When MoSi2Zr2 (No. 12) is calculated with GGA-PBEsol, the average volume per atom is 17.1 A^3/atom.
When Nb2V2Cr6CoNi (P2/m) is calculated with HSEsol, the density of states within about 0.4 eV of the Fermi energy is 0.844 states/eV per atom.
We ran PBEsol+DMFT on CdMoF6 (P63/mmc) (on the lattice of HgMoF6) and found that its max. long-lived d moment (PM state) is 1.743 μ_B and its max. instantaneous d moment is 2.041 μ_B.
We ran SevenNet-l3i5 (machine-learned potential) on Ag8Co (No. 139) (remark: not the ground state) and found that its average volume per atom is 17.4 A^3/atom.
We ran DFT-LDA on USbTe (P4/nmm) and found that its formation energy is -0.41 eV per atom.
We ran vdW-DF-cx on CMgN2 (No. 166) (-3% axial strain in the [0001] direction) and found that its average volume per atom is 11.0 A^3/atom.
When C6H16I2N2Pd (No. 15) (at 2 gigapascals) is calculated with DFT-LDA, the theoretical direct band gap is 1.602 eV.
We ran GGA-PBEsol on Br3Np (No. 176) (biaxially strained by +2.4% in the (0001) plane) (remark: without LO-TO splitting) and found that its ω_max(Γ) is 150 1/cm.